Task: estimate the PBE result for GaIrTi2 (space group Fm-3m).
Answer: atomic volume 15.6 Å³ per atom

Task: estimate the r2SCAN result for SnTlSr (space group P6_3mc).
Answer: atomic volume 33.0 Å³ per atom

Q: What does r2SCAN, of the electrons alone, at long wavelengths give for LiBaCl3 (space group Cmcm)?
A: The optical refractive index is 1.730 and the optical birefringence is 0.020.

Task: estimate the r2SCAN+D4 result for CuC4N3 (space group P1) (remark: without LO-TO splitting).
Answer: highest optical phonon frequency at Γ 2280 cm⁻¹

Q: What does r2SCAN give for BeAs2 (space group C222_1)?
A: The crystallographic density Dx is 4.29 g/cm3, the energy above the convex hull of competing phases is 60 meV atom⁻¹ and the atomisation energy per atom is 3.36 eV/atom.

Task: estimate the r2SCAN result for ScCN2F (space group Pmmm).
Answer: ε_inf 3.61, lowest zone-center optical phonon frequency 161 cm⁻¹ and maximum zone-center phonon frequency with LO-TO splitting 2272 cm⁻¹

Q: What does PBEsol give for Al2DyLa5 (space group Amm2)?
A: The shear elastic modulus is 22 GPa and the elastic modulus is 57 GPa.

Q: What does r2SCAN give for Y3P2Se (space group Immm)?
A: The r2SCAN square-wire resistivity ρ (w = 8 nm, T = 300 K) is 31.0 μΩ cm and the phonon-limited mass resistivity at 300 K is 76.2 μΩ cm g/cm³.